DFT results

Compound & Space group & System & measured & Theory & Remark & Surface energy [J/m2] \\
\hline
alpha-quartz SiO2 & P3221 & (0001) surface, 9.1 Å film & SiO2 (quartz, P3121): mean surface energy 0.78 J/m² (powder) & PBEsol & - & 2.4 \\
EuGe2 & P6/mmm & (11-20) surface, 6.6 Å film & - & MACE-MPA-0 (machine-learned potential) & - & 0.5 \\
Be$_{3}$O$_{4}$Zn & No. 38 & (010)-oriented surface, 10.2 Å film & - & MACE-MPA-0 (machine-learned potential) & - & 3.1 \\
Al$_{2}$CoNi$_{2}$Ti & No. 38 & (010)-oriented surface, 8.3 Å film & - & LDA & doubtful: it includes the strain energy of another functional's geometry & 2.2 \\
FeNiTe$_{2}$ & No. 164 & (11$\bar{2}$0)-oriented surface, 5.8 Å film & - & PET-OMat-S (machine-learned potential) & - & 0.5 \\
ReFe3 & P63/mmc & (0001) surface, 8.0 Å film & - & PBE & doubtful: it includes the strain energy of another functional's geometry & 3.0 \\
ilmenite-type MgGeO3 & R-3 & (0001) surface, 9.3 Å film & - & PET-MAD-S 1.6 (machine-learned potential) & - & 1.1 \\
HfNi3 & R-3m & (0001) surface, 12.7 Å film & - & r²SCAN+rVV10 & - & 2.7 \\
HfTiSi2 & P21/m & (010) surface, 7.4 Å film & - & optB86b-vdW & doubtful: it includes the strain energy of another functional's geometry & 2.1 \\
In$_{5}$P$_{3}$Sb$_{2}$ & No. 160 & (11$\bar{2}$0)-oriented surface, 6.5 Å film & - & PBE+D3(BJ) & doubtful: it includes the strain energy of another functional's geometry & 0.6 \\
CsCl-type FeV & - & (110)-oriented surface, 6.1 Å film & - & PET-OMat-S (machine-learned potential) & - & 2.4 \\
rhombohedral LiNbO$_{3}$ & No. 161 & (11$\bar{2}$0)-oriented surface, 5.1 Å film & - & PBE & doubtful: it includes the strain energy of another functional's geometry & 0.9 \\
cubic SnTe & - & (001)-oriented surface, 6.3 Å film & - & r2SCAN & - & 0.1 \\
Al$_{2}$AsInP$_{2}$ & No. 44 & (100)-oriented surface, 4.0 Å film & - & PET-OMat-S (machine-learned potential) & - & 0.6 \\
Hg$_{2}$Na & No. 191 & (10$\bar{1}$0)-oriented surface, 4.5 Å film & - & revPBE & - & 0.5 \\
CoPd & No. 12 & (100)-oriented surface, 17.4 Å film & - & PBE & - & 1.5 \\
thortveitite (Sc2Si2O7) & C2/m & (110) surface, 5.1 Å film & - & MACE-MPA-0+D3(BJ) (machine-learned potential) & - & 1.2 \\
β-AlCuO$_{2}$ & - & (100)-oriented surface, 5.2 Å film & - & PBEsol & - & 0.7 \\
BaBiClO$_{2}$ & No. 63 & (100)-oriented surface, 5.8 Å film & - & PBE & doubtful: it includes the strain energy of another functional's geometry & 0.7 \\
Ga4P2AsSb & R3m & (11-20) surface, 4.1 Å film & - & PBE & - & 0.4 \\
CHf$_{2}$N$_{3}$Zr$_{2}$ & No. 160 & (11$\bar{2}$0)-oriented surface, 8.1 Å film & - & PET-OMat-S (machine-learned potential) & - & 2.5 \\
phase III KNO$_{3}$ & - & (11$\bar{2}$0)-oriented surface, 11.0 Å film & - & PBE & - & 0.2 \\
NbP$_{4}$Ta & No. 8 & (010)-oriented surface, 9.9 Å film & - & PBE & - & 1.9 \\
BiNaSSe & No. 160 & (11$\bar{2}$0)-oriented surface, 8.2 Å film & - & PBEsol & - & 0.4 \\
B19 MoIr & Pmma & (100) surface, 6.7 Å film & - & PET-OMat-S (machine-learned potential) & - & 2.5 \\
Pb5Se4Te & C2/m & (100) surface, 18.9 Å film & - & PET-OMat-S (machine-learned potential) & - & 0.3 \\
6H-SZn & - & (10$\bar{1}$0)-oriented surface, 10.8 Å film & - & LDA & - & 1.0 \\
InPb & No. 12 & (010)-oriented surface, 3.4 Å film & - & SevenNet-0 (machine-learned potential) & - & 0.3 \\
B20 MnSi & No. 198 & (001)-oriented surface, 8.9 Å film & - & WC & doubtful: it includes the strain energy of another functional's geometry & 2.4 \\
Al$_{3}$GaS$_{6}$ & No. 8 & (010)-oriented surface, 7.2 Å film & - & vdW-DF & doubtful: it includes the strain energy of another functional's geometry & 0.6 \\
Al2CO & R3m & (11-20) surface, 4.8 Å film & - & SevenNet-l3i5 (machine-learned potential) & - & 1.4 \\
C$_{3}$Si$_{5}$ & No. 8 & (010)-oriented surface, 4.8 Å film & - & PET-MAD-S 1.6 (machine-learned potential) & - & 1.4 \\